Simulation summary

PET-OMAD-S (machine-learned potential) predicts that an In-for-Sn substitution (In_{Sn}) in PtNi5Sn2 (I4/mmm, #139) (1 in 8) has a substitution energy E_sub of 0.40 eV.
SevenNet-l3i5 (machine-learned potential) gives a Ni-for-Mn substitution (Ni_{Mn}) in MnFeSi2 (Fm-3m, #225) (1 in 8) a substitution energy E_sub of 0.00 eV.
DFT-PBEsol gives a Mg-for-Ti substitution (Mg_{Ti}) in TiWRu3Co3 (P-4m2, #115) (1 in 4) a substitution energy E_sub of 2.20 eV.
DFT-PBEsol predicts that a Si-for-P substitution (Si_{P}) in BeGePAs (Cc, #9) (1 in 8) has a substitution energy E_sub of 1.53 eV.
optB88-vdW predicts that a S-for-Te substitution (S_{Te}) (site 1 of 2) in SrSn2Te3 (C2/m, #12) (1 in 15) (remark: doubtful: the cells may differ in a second way, such as a distortion that only some of them made, so their differences needn't come from the stated change) has a substitution energy E_sub of -0.72 eV.
DFT (r2SCAN) predicts that a Bi-for-As substitution (Bi_{As}) in Mg2Si2P3As (C2, #5) (1 in 8) has a substitution energy E_sub of 1.54 eV.
PET-OMat-S (machine-learned potential) predicts that a Ta-for-Ti substitution (Ta_{Ti}) in A15 Ti3Pd (1 in 24) has a substitution energy E_sub of 0.20 eV.
r2SCAN+D3(BJ) gives a W-for-vanadium substitution (W_{V}) in NbVS5 (P21/m, #11) (1 in 4) (remark: doubtful: the cells may be in different spin or electronic states, so their differences needn't come from the stated change) a substitution energy E_sub of 0.42 eV.
DFT (LDA) gives a Mo-for-Nb substitution (Mo_{Nb}) in NbVF6 (Fm-3m, #225) (1 in 4) (remark: not the ground state; doubtful) a substitution energy E_sub of 2.20 eV.
vdW-DF2 gives Sn substituting for Pt in PtTe (R-3m) (1 in 14) (remark: doubtful: it includes the strain energy of another functional's geometry) a substitution energy E_sub of 0.64 eV.
r2SCAN+D3(BJ) gives a Gd-for-Hf substitution (Gd_{Hf}) in 1T-hafnium(IV) sulfide (1 in 9) a substitution energy E_sub of 0.90 eV.
hybrid DFT (HSE06) gives a La-for-Ba substitution (La_{Ba}) in BaCuGe3 (I4mm, #107) (1 in 5) (remark: doubtful) a substitution energy E_sub of -0.46 eV.
DFT-PBEsol predicts that Fe substituting for Cr in CrPd3Au2 (P2/m) (1 in 4) has a substitution energy E_sub of 0.14 eV.
SCAN+rVV10 gives a W-for-Zr substitution (W_{Zr}) in ZrTa2Si2 (P4/mbm, #127) (1 in 6) (remark: doubtful: it includes the strain energy of another functional's geometry) a substitution energy E_sub of 1.75 eV.
DFT-PBEsol gives a Mg-for-Al substitution (Mg_{Al}) (site 2 of 2) in SrAl2Te4 (P4/nbm, #125) (1 in 8) a substitution energy E_sub of 0.22 eV.
hybrid DFT (HSE06) gives P substituting for Sn (next to 2 Ge, 1 Si and 1 Sn) in Sn3Ge3Si2 (Pm) (1 in 12) a substitution energy E_sub of 0.23 eV.
r2SCAN+rVV10 gives Sn substituting for Ta in TaCo2Al (Fm-3m) (1 in 8) a substitution energy E_sub of 1.55 eV.
MS-PBEl predicts that a Cl-for-Te substitution (Cl_{Te}) (3-fold site) in Chevrel-phase Mo3Te4 (1 in 16) (remark: doubtful: it includes the strain energy of another functional's geometry) has a substitution energy E_sub of -0.71 eV.
SCAN+rVV10 predicts that an As-for-Si substitution (As_{Si}) in Y3Ag3Si2Ge (P31m, #157) (1 in 6) has a substitution energy E_sub of -0.89 eV.
DFT-PBEsol predicts that a P-for-As substitution (P_{As}) (site 2 of 2) in La6GeAs3S2 (P-1, #2) (1 in 9) has a substitution energy E_sub of -0.09 eV.
r2SCAN+SOC predicts that a vanadium-for-Ta substitution (15-fold site) in Ta4Cr3 (Cmmm, #65) (1 in 16) (remark: doubtful: it includes the strain energy of another functional's geometry) has a substitution energy E_sub of 0.61 eV.
DFT (r2SCAN) gives a Ru-for-vanadium substitution (Ru_{V}) in C15 TaV2 (Fd-3m, #227) (1 in 16) a substitution energy E_sub of -2.08 eV.
hybrid DFT (HSE06) gives a Pb-for-Al substitution (Pb_{Al}) (site 1 of 5) in In2Al5As6Sb (Cm, #8) (1 in 10) a substitution energy E_sub of 2.02 eV.
optB88-vdW predicts that a Zr-for-La substitution (Zr_{La}) (site 2 of 3) in La5NS4 (C2/m, #12) (1 in 15) (remark: doubtful: it includes the strain energy of another functional's geometry) has a substitution energy E_sub of 0.98 eV.